amorphous InGaZnO4 (cooled at 3 K/ps), Zn atom (bonded to 4 O; 3.47 Å from the defect) at interstitial H (charge -1; as H on metal; nearest metals Zn at 1.7 Å, In at 1.8 Å, In at 2.8 Å, Ga at 3.3 Å and Zn at 3.5 Å) / r²SCAN (remark: such values missed their lab check; a learned potential made the glass; usually not the lowest form at this charge) / ⁶⁷Zn C_Q 10.1 MHz / ηQ 0.51